First-principles data

[r2SCAN+rVV10] Ge12Te88 glass (at.%) (remark: a learned potential made the glass; the Young's modulus and mean coordination missed their lab checks): average bond distance = 2.761 Å